| Crystal | Functional | r(Sc···I) of the scissile bond in the transition structure [Å] | Forming Al-I bond distance at the TS [Å] | Absolute value of the transition-state imaginary frequency, frozen slab [cm⁻¹] | Q_ads^TS (Bader, net) [e] | ΔE_ZPE‡ for the forward reaction [eV] |
|---|---|---|---|---|---|---|
| surface reaction Al(N(CH3)2)3(ads) + ScI3(ads) → Al(N(CH3)2)3I(ads) + ScI2(ads) on Al/Sc-terminated Al3Sc(111) | rev-vdW-DF2 | 4.82 | 3.04 | 31 | -0.92 | 0.03 |